DFT results

Crystal  Space group  Case  Functional  Remark  Result  measured
TaMoN2  P-6m2  -  LDA  doubtful: it includes the strain energy of another functional's geometry  formation energy from the elements -1.09 eV per atom  -
InGaSSe  -  sheet, two layers, parallel, S over Se  HSE06@PBE  -  calculated E$_g$ 2.10 eV  -
AlGaN2  P-4m2  2 + 2 superlattice  r2SCAN  -  harmonic mean of the directional hole effective masses 0.563 m_e  -
PtNiCu  P3m1  -  r2SCAN+rVV10  doubtful: it includes the strain energy of another functional's geometry  formation energy from the elements -0.03 eV per atom  -
zinc-blende AlAs  F-43m  -  GW (G₀W₀@PBE)  -  calculated E$_g$ 2.09 eV  band gap = 2.2 eV (0 K)
trigonal CoCu  P$\bar{3}$m1, no. 164  -  MACE-MPA-0 (machine-learned potential)  -  cell volume per atom 11.4 Å³/atom  -
trigonal CoNiTe$_4$  P$\bar{3}$m1, no. 164  2/2 superlattice  PBEsol  -  N(E) within ~0.4 eV of E$_F$ 0.577 states/eV per atom  -
hexagonal CsVBr$_3$  P6$_3$/mmc, no. 194  -  PBEsol  not the ground state  largest local spin magnetic moment μ$_{spin}$ 2.482 μB  ordered moment = 1.8 μB (CsNiCl3 type, for V, extrapolated to 0 K, neutron diffraction)
tetragonal Ba$_2$TaSnO$_6$  P4/mmm, no. 123  2/2 superlattice  PBE  -  N(E) within ~0.4 eV of E$_F$ 0.155 states/eV per atom  -
tetragonal KLaTiRuO$_6$  P4mm, no. 99  1/1 superlattice  MS2  -  N(E) within ~0.4 eV of E$_F$ 0.343 states/eV per atom  -
C15 HfFe$_2$  -  -  MACE-MPA-0 (machine-learned potential)  -  formation energy from the elements -0.35 eV per atom  -
monoclinic CoNi$_3$Al$_4$Si$_4$  Cm, no. 8  2/2 superlattice  MACE-MPA-0 (machine-learned potential)  -  Hill-averaged shear modulus G$_H$ 39.87 GPa; Young's modulus E in the Hill approximation 109.1 GPa; highest Gamma-point phonon wavenumber of the calculated cell 342.1 cm^-1; Poisson's ratio from the Hill-averaged bulk and shear moduli 0.368; polycrystalline longitudinal elastic wave velocity v$_l$ 6.512 km s⁻¹; v$_t$ (polycrystal) 2.978 km s⁻¹  -
tetragonal CsKAl$_2$F$_8$  P$\bar{4}$m2, no. 115  1/1 superlattice  AM05  doubtful: it includes the strain energy of another functional's geometry  formation energy from the elements -3.21 eV per atom  -
LaYRh2As2  Pmm2  2 + 2 superlattice  r2SCAN  -  ρ 7.693 g cm⁻³; ⟨d$_{NN}$⟩ 2.657 Å; length of lattice vector a 4.096 Å; unit cell dimension b 4.105 Å; lattice parameter c 14.98 Å; mean interatomic distance between lanthanum and its 12 nearest neighbouring atoms 3.204 Å  -
PbI2  -  sheet, two layers, parallel, I over I  revPBE+D3  -  calculated smallest direct gap 2.766 eV  -
wurtzite AlN  P63mc  -  PBE  -  ρ 3.201 g cm⁻³; ⟨d$_{NN}$⟩ 1.902 Å; length of lattice vector a 3.129 Å; lattice parameter c 5.016 Å; mean interatomic distance between aluminum and its 4 nearest neighbouring atoms 1.905 Å  density = 3.255 g/cm³ (ceramic, 98-99.8% purity), a = 3.11, c = 4.97 Å (wurtzite)
SbAsS2I2  Pmc21  4 + 4 superlattice  PBE+D3(BJ)  doubtful  harmonic mean of the directional hole effective masses 1.137 m_e  -
HfSeTe  -  freestanding sheet, parallel-stacked bilayer, Te on top of Te  PBE+D3(BJ)  -  calculated E$_g$ 0.00 eV  -
InAlPSb  P3m1  -  r2SCAN  -  N(E) within ~0.4 eV of E$_F$ 0.071 states/eV per atom  -
trigonal ordered Si$_{0.75}$Sn$_{0.25}$  P3m1, no. 156  -  r2SCAN  -  formation energy from the elements 0.16 eV per atom  -
tetragonal Pb$_4$GeCSn$_2$  P$\bar{4}$m2, no. 115  3/3 superlattice  PBEsol  -  N(E) within ~0.4 eV of E$_F$ 0.397 states/eV per atom  -
CrPCl  -  freestanding sheet, bilayer, 180° twist, P on top of Cl  HSE06  -  largest local spin magnetic moment μ$_{spin}$ 2.880 μB  -
ordered AlSe$_{0.5}$S$_{0.5}$  -  freestanding sheet, bilayer, 180° twist, Se on top of S  HSEsol  doubtful  IP 6.49 eV  -
MoSe$_2$ (molybdenum(IV) selenide)  -  freestanding sheet, parallel-stacked bilayer, Se on top of Se  PET-OMAD-S+D3(BJ) (machine-learned potential)  -  bilayer binding energy 0.580 J m⁻²  -
rhombohedral TaMoW$_6$  R$\bar{3}$m, no. 166  2/2 superlattice  PBE  -  formation energy from the elements -0.05 eV per atom  -
tetragonal KLaHfSnO$_6$  P4mm, no. 99  1/1 superlattice  MACE-MPA-0+D3(BJ) (machine-learned potential)  -  cell volume per atom 13.6 Å³/atom  -
SSb₂SeTe  -  2D sheet, two layers, parallel, Te over Sb  PBEsol+D3(BJ)  -  calculated E$_g$ 0.35 eV  -
MoSSe  -  freestanding sheet, 2L, θ = 180°, S-over-hollow registry  HSE06  doubtful  CBM depth below vacuum 3.47 eV  -
orthorhombic TaNbCTe  Imm2, no. 44  -  r2SCAN  -  cell volume per atom 16.4 Å³/atom  -
MnS$_2$ (manganese disulphide)  -  freestanding sheet, bilayer, parallel stacking, S over Mn  r2SCAN  -  IP 5.76 eV  -
trigonal Mg$_2$Pt$_2$TlHgSi$_2$  P3m1, no. 156  1/1 superlattice  BLYP  -  N(E) within ~0.4 eV of E$_F$ 0.342 states/eV per atom  -
CuAu-ordered GaAlAs2  P-4m2  -  PBE  -  harmonic mean of the directional hole effective masses 0.161 m_e  -